TaPd2 in Immm, (001) top surface, current along [100], single crystal with fully diffuse surfaces by r²SCAN + a Boltzmann size-effect model (remark: not checked against measurements; its bulk resistivity comes from a calculation that missed its lab check) => resistivity of a 5 nm wide square wire at 295 K 26.9 μΩ cm, resistivity of a 10 nm wide square wire at 295 K 19.9 μΩ cm, resistivity of a 20 nm wide square wire at 295 K 16.3 μΩ cm
amorphous mixed oxide of indium, gallium and zinc in the atomic proportions 1:2:1, Ga atom (bonded to 4 O; 3.53 Å from the defect) at an O vacancy (charge +2; the missing O was bonded to 2 Ga and 1 Zn; nearest metals Zn at 2.2 Å, Ga at 2.3 Å, Ga at 2.6 Å, Zn at 3.3 Å and Zn at 3.5 Å) by HSE06 on r²SCAN geometries (remark: such values missed their lab check; a learned potential made the glass) => ⁷¹Ga C_Q -20.2 MHz
borophosphosilicate glass with three B and two P to 14 Si (modelled as Si28B6P4O75), reaction Si-O + HF → Si-F + H-O of one molecule with one Si-O bond, at one 1.62 Å bond picked as typical, with the attacked Si bonded to 4 O, and the leaving O to 2 Si at an angle of 143° to the bond, at the transition state by r²SCAN+rVV10 (remark: the glass is a bond-switching model; the highest of 2 saddles) => Bader charge on Si at the site of attack 3.28 e, QTAIM charge of the leaving O atom -1.56 e, net Bader charge on the reacting molecule's F -0.81 e, Bader charge on the transferred H atom 0.69 e
bare Cu(111) slab, surface Cu atom (bonded to 9 Cu, and to Ge of the adsorbate; level with the adsorbate-free surface's top heavy atom; one of 2 alike) beside reacted GeI4 (split into GeI (on Cu) and 3 × I (on Cu)), surface concentration Γ = 1.14 nm⁻² by RPBE ΔSCF on r²SCAN+rVV10 geometries (remark: its lab check passed, but had no case like this; other products may be lower) => Cu 2p3/2 core-level binding energy relative to E$_{F}$ (calibrated against one experimental peak) 932.98 eV, binding energy offset of the copper 2p3/2 photoemission peak from the substrate's own peak 0.17 eV